Computed values

Crystal	System	Functional	Remark	Result
O-MoOF3* product of O-H* + MoOF4 → O-MoOF3* + HF on hydroxylated monoclinic ZrO2(-111) with 4.5 bridging OH/nm²	reaction MoOF3* + H2 → MoHOF2* + HF, 1.33 nm² cell, gas at 10 Pa	transition-state theory on ωB97M-V//r2SCAN+rVV10	not checked against measurements; includes a rearrangement of the surface; the saddle may be that of another motion	log10(net TOF / s⁻¹) at 150 °C, without competing reactions -12.5; log10(net TOF / s⁻¹) at 250 °C, without competing reactions -9.6; log10(net TOF / s⁻¹) at 350 °C, without competing reactions -7.6; log10(net TOF / s⁻¹) at 450 °C, without competing reactions -6.1
non-crystalline Al2O3 with 7.2 surface OH groups per square nanometer	reaction O-[C4H12NSi]* + MoO2(acac)2 → O-MoO(acac)2(O[C4H12NSi])* (MoO2(acac)2 = bis(acetylacetonato)dioxomolybdenum) at a full inhibitor layer of bis(dimethylamino)dimethylsilane (bound by SiMe2(NMe2)2 + H* → SiC4H12N* + C2H7N; 1.8 per nm²), 1.11 nm² cell	rev-vdW-DF2//r2SCAN+rVV10	not checked against measurements; crowded by its periodic images; one patch of a glass that a learned potential made; the slab has a lower form	ETS − EIS, with the adsorbed state as initial state (IS) 2.59 eV
amorphous WO3 with 4.1 OH per nm² (a model of tungsten's native oxide)	HfCl4 adsorbed on a full inhibitor layer of trimethoxy(propyl)silane (bound by Si(nPr)(OMe)3 + H* → SiC5H13O2* + CH4O; 2.0 per nm²), 1.46 nm² cell	transition-state theory on optB88-vdW//r2SCAN+rVV10	not checked against measurements; one patch of a glass that a learned potential made; with estimated vibrations	activation energy for molecular desorption from the Arrhenius equation at 250 °C 0.92 eV; log10 of the rate constant for non-dissociative desorption in s⁻¹ at 150 °C 6.6; log10 of the rate constant for non-dissociative desorption in s⁻¹ at 250 °C 8.8; log10 of the rate constant for non-dissociative desorption in s⁻¹ at 350 °C 10.2
monoclinic HfO2(001) after amination to coverages of 3.8 nm⁻² bridging NH2 and 3.8 nm⁻² bridging OH	reaction N-H* + RuO4 → N-RuO3(OH)* (with one of the surface's N pulled off it and onto the Ru in the product's settled form), 1.06 nm² cell	HSE06-D3(BJ)//r2SCAN+rVV10	not checked against measurements; the slab has a lower form	ΔE, separated reactants → adsorbed products, annealed surface -1.31 eV
bare TiN(100) surface	reaction [C4H11O3Si]* + Mo(CO)6 → [C4H11O3Si]Mo(CO)5* + CO at a full inhibitor layer of butyltrihydroxysilane (bound by Si(nBu)(OH)3 → SiC4H11O3* + ½ H2; 5.6 per nm²), less one molecule per cell,, 1.78 nm² cell, gas at 10 Pa	transition-state theory on optB88-vdW//r2SCAN+rVV10	not checked against measurements; a higher saddle may lie on the way; a structure isn't fully relaxed; from a constrained structure, not a true saddle; its electronic state is in doubt; with estimated vibrations	Arrhenius activation energy referenced to the adsorbed state at 250 °C 2.96 eV; lg(k/s⁻¹) for the reaction starting from the adsorbed state, 250 °C -17.9
W(110) (clean surface)	reaction [C6H6N]* + Hf(MeCp)2Me(OMe) → Me* + [C6H6N]Hf(MeCp)2(OMe)* (Hf(MeCp)2Me(OMe) = methoxo(methyl)bis(methylcyclopentadienyl)hafnium) at a full inhibitor layer of aniline (bound by aniline → C6H6N* + ½ H2; 2.7 per nm²), 1.48 nm² cell	optB88-vdW//r2SCAN+rVV10	not checked against measurements; an unconfirmed saddle	apparent barrier (transition state vs. separated reactants) 0.37 eV; ETS − EIS, with the adsorbed state as initial state (IS) 1.55 eV
non-crystalline Ta2O5 with 4.7 surface OH groups per square nanometer	MoCl5 adsorbed on a full inhibitor layer of trimethoxy(propyl)silane (bound by Si(nPr)(OMe)3 + H* → SiC5H13O2* + CH4O; 1.6 per nm²), less one molecule per cell,, 1.27 nm² cell	r2SCAN+rVV10	one patch of a glass that a learned potential made; the slab has a lower form	shortest distance from the molecule's Cl to the surface's H 2.07 Å; shortest distance from the molecule's Mo to the surface's O 2.12 Å; h(Mo) of the precursor above the uppermost heavy atom of the unperturbed layer 1.4 Å; net Bader charge of the adsorbed molecule -0.11 e
Mo(110), with half a layer of O in threefold hollows (2×1)	tetrakis(dimethylamido)hafnium adsorbed on a full inhibitor layer of aniline (bound by aniline → C6H6N* + ½ H2; 3.9 per nm²), 1.82 nm² cell	transition-state theory on rev-vdW-DF2//r2SCAN+rVV10	not checked against measurements; with estimated vibrations	log10 of the rate constant for non-dissociative desorption in s⁻¹ at 150 °C 12.5
non-crystalline SiO2 with 4.1 surface OH groups per square nanometer	MoCl5 adsorbed on a full inhibitor layer of phenol (bound by phenol + OH* → C6H5O* + H2O; 4.1 per nm²), 1.45 nm² cell	transition-state theory on rev-vdW-DF2//r2SCAN+rVV10	not checked against measurements; one patch of a glass that a learned potential made; the slab has a lower form; with estimated vibrations	activation energy for molecular desorption from the Arrhenius equation at 400 °C 0.46 eV; log10 of the rate constant for non-dissociative desorption in s⁻¹ at 250 °C 12.0; log10 of the rate constant for non-dissociative desorption in s⁻¹ at 400 °C 13.1
bare Ru(0001)	reaction Ru(tmm)(CO)3 → C7H5O3Ru* + H* (by C-H scission; Ru(tmm)(CO)3 = tricarbonyl(trimethylenemethane)ruthenium) at a full inhibitor layer of benzenethiol (bound by PhSH → C6H5S* + ½ H2; 1.9 per nm²), 1.57 nm² cell, gas at 10 Pa	transition-state theory on optB88-vdW//r2SCAN+rVV10	not checked against measurements; assumes that the H is carried off; the inhibitors move aside, over an unknown barrier; the top may be a constrained point on the way into the layer; with estimated vibrations	log10(net TOF / s⁻¹) at 150 °C, without competing reactions -8.0; log10(net TOF / s⁻¹) at 250 °C, without competing reactions -6.7; log10(net TOF / s⁻¹) at 350 °C, without competing reactions -5.8
bare WC(0001), ending in W	tricarbonyl(trimethylenemethane)ruthenium adsorbed, 0.88 nm² cell, gas at 10 Pa	transition-state theory on optB88-vdW//r2SCAN+rVV10	not checked against measurements; the adsorbed molecule has a nearly broken bond	common logarithm of the fraction of sites occupied by the intact molecule at equilibrium at 250 °C, disregarding reactions 0.0
OH-terminated wurtzite ZnO(0001) with a bridging hydroxyl density of 5.6 nm⁻²	reaction HfCl4 → HfCl3* + Cl* at a full inhibitor layer of butanethiol (bound by BuSH + OH* → C4H9S* + H2O; 5.5 per nm²), 1.44 nm² cell, gas at 10 Pa	transition-state theory on rev-vdW-DF2//r2SCAN+rVV10	not checked against measurements; a higher saddle may lie on the way; an unconfirmed saddle; other bonds change too; the polar slab has an unscreened field; with estimated vibrations	lg(k/s⁻¹) for the reaction starting from the adsorbed state, 250 °C -13.4